## Zr3GeN (Cmcm, orthorhombic), Mo_Zr (14-fold site), 1 out of 18
DFT-PBEsol results
energy of substitution: 1.64 eV

## Zr3FeN (Cmcm, orthorhombic), Al_Fe, 1 out of 6
DFT-PBEsol results
energy of substitution: -0.22 eV

## PtPdSn4 (P4/mmm, tetragonal), Cu_Pt, 1 out of 4
r²SCAN+D3(BJ) results
remark: doubtful: it includes the strain energy of another functional's geometry
energy of substitution: 1.57 eV

## Sc3Ru2In3 (P-62m), Ga substituting for In, 1 in 9
r²SCAN+SOC results
energy of substitution: -0.04 eV

## ordered In0.625Ga0.375Te0.25Se0.75 (P1, triclinic), Cl_Se (site 3 of 6), 1 out of 12
r²SCAN+D3(BJ) results
energy of substitution: 0.72 eV

## Ga5AlAs2Sb4 (Pm, monoclinic), Sn_Al, 1 out of 4
DFT (LDA) results
remark: doubtful: it includes the strain energy of another functional's geometry
energy of substitution: 0.85 eV

## Sc3RuAl3Sn2 (P-62m, hexagonal), Hf_Sc, 1 out of 9
DFT-PBEsol results
energy of substitution: 0.53 eV

## KH3O2 (P21/c), Rb substituting for K, 1 in 8
DFT-HSE06 results
remark: doubtful: the cell isn't fully relaxed
energy of substitution: 0.11 eV

## TaNb2MoS8 (P-6m2, hexagonal), Sc_Ta, 1 out of 4
HSE06+D3(BJ) results
remark: doubtful: it includes the strain energy of another functional's geometry
energy of substitution: -0.35 eV

## TiSn3S4Se4 (Pm, monoclinic), Bi_Sn (site 3 of 3), 1 out of 6
PET-OMAD-S (machine-learned potential) results
remark: doubtful: it includes the strain energy of another functional's geometry
energy of substitution: 1.08 eV

## Ba3ZnN2O (P4/mmm, tetragonal), As_N, 1 out of 8
DFT-PBEsol results
energy of substitution: 0.06 eV

## TiRhCo4 (F-43m), Mg substituting for Ti, 1 in 4
DFT-r2SCAN results
remark: doubtful
energy of substitution: 1.25 eV